Formula	Space group	Case	Method	Remark	Result
Ce1 Sn1	Pm3̄m, No. 221	-	HSE03	-	computed band-gap energy 0.00 eV
Mn4 Ni1 Ta5	P4/mmm, No. 123	-	r²SCAN-L	-	mean density of states in a window of roughly ±0.2 eV centred on EF 0.592 states/eV per atom
Cu4 O3	I4₁/amd, No. 141	+0.75% uniaxial strain parallel to [100]	PBEsol+DMFT	-	long-time d-shell moment in the paramagnet (maximum over sites) 0.843 μ_B; max. d-shell μ_inst 0.946 μ_B
C₂₀H₈N₂S₄	P2₁, No. 4	external pressure of 3 GPa	HSE12	-	computed band-gap energy 2.42 eV
I6 Li2 Re1	P3̄1m, No. 162	-	r²SCAN+rVV10	not the ground state	crystallographic density Dx 5.397 g/cc; nearest-neighbor distance averaged over all atoms 2.782 Å; a 7.095 Å; unit cell dimension c 6.787 Å; avg. NN distance at the I site (3 neighbors) 2.861 Å
HfNb6C2N5	Imm2	at 16 GPa	r2SCAN meta-GGA	-	a 3.102 Å; unit-cell edge length b 4.358 Å; unit cell dimension c 21.83 Å; crystallographic density Dx 9.338 g/cc; nearest-neighbor distance averaged over all atoms 2.168 Å; shortest C–X distance (X in the first shell) 2.161 Å
Ba1 Bi1 P1 Sr2	P4/mmm, No. 123	-	r2SCAN meta-GGA	-	computed minimum direct band gap 0.191 eV
Ag1 Au6 In2	C2/m, No. 12	-	r2SCAN meta-GGA	-	avg. NN distance at the Ag site (10 neighbors) 2.925 Å
Ba1 Ni2 Sn2 Sr1	Cm, No. 8	-0.75% isotropic strain within the (001) plane	PET-MAD-S 1.6 (machine-learned potential)	-	ΔE vs. the undeformed cell 0.722 meV per atom; average of the two in-plane principal stresses (tension taken as positive) -0.569 GPa
LiAgIn2Se4	Ama2	-	sX-LDA	doubtful: it includes the strain energy of another functional's geometry	energy relative to the ordered I4̄ structure 55.91 meV per atom
Pt1 Rh2 Y3	P4/mmm, No. 123	fixed Sc₃Rh₂Pt cell	PET-OMAD-S (machine-learned potential)	-	VRH shear modulus G 45.24 GPa; Hill-averaged Young's modulus 127.5 GPa; C11 260.1 GPa; C12 217.3 GPa; C13 220.3 GPa; C33 257.0 GPa
Ag1 Bi1 Na2 S4	P2, No. 3	-	r2SCAN meta-GGA	-	crystallographic density Dx 4.668 g/cc; nearest-neighbor distance averaged over all atoms 2.595 Å; a 6.761 Å; unit-cell edge length b 8.021 Å; unit cell dimension c 6.883 Å; ∠(a, c) of the conventional cell 110.6 °